Computed values

| Formula | Symmetry | Method | Phonon free energy Fph(50 K) [meV per atom] | Phonon free energy Fph(100 K) [meV per atom] | Phonon free energy Fph(200 K) [meV per atom] | Phonon free energy Fph(298 K) [meV per atom] | Phonon free energy Fph(600 K) [meV per atom] | Phonon free energy Fph(1000 K) [meV per atom] |
|---|---|---|---|---|---|---|---|---|
| C₂H₈ONI | P1̄ | r2SCAN+rVV10 | 237 | 235 | 227 | 216 | 163 | 59 |
| Co3TeO8 | R-3m | r2SCAN+U+rVV10 | 82 | 81 | 76 | 65 | -1 | -143 |
| Li4 O6 Pb1 Sn1 | C2 | r2SCAN | 59 | 58 | 48 | 30 | -61 | -239 |
| As1 B1 O3 Sr3 | P6₃/mmc | r2SCAN | 64 | 61 | 46 | 23 | -86 | -284 |
| KBiGeS4 | P21/c | r2SCAN+rVV10 | 33 | 28 | 6 | -25 | -165 | -408 |
| calcium fluorosilicate | R3̄ | r2SCAN | 67 | 64 | 54 | 36 | -56 | -232 |
| Ca2 In1 O6 Rh1 | P2₁/c | r2SCAN | 60 | 59 | 49 | 32 | -58 | -234 |
| RbFeS2 | C2/c | r2SCAN+rVV10 | 34 | 29 | 8 | -24 | -162 | -404 |
| Ir3 Mg3 Si8 | F4̄3m | r2SCAN | 46 | 44 | 32 | 10 | -96 | -294 |
| half-Heusler TbNiSb | F-43m | r2SCAN | 25 | 21 | -1 | -34 | -179 | -431 |
| B2 Dy2 Na2 O10 Te1 | P2₁/c | r2SCAN | 82 | 80 | 71 | 56 | -26 | -187 |
| A-type Y2O3 | P-3m1 | r2SCAN | 58 | 57 | 47 | 29 | -63 | -243 |
| In1 O8 P2 Y1 | I4̄m2 | r2SCAN | 89 | 88 | 80 | 67 | -7 | -156 |
| La2N2Se | C2/c | r2SCAN | 48 | 45 | 28 | 2 | -116 | -331 |
| Al4 C5 Zr2 | R3̄m | r2SCAN | 81 | 80 | 75 | 63 | -5 | -149 |
| gadolinium pyrogermanate | P4₁2₁2 | r2SCAN | 67 | 65 | 55 | 37 | -53 | -228 |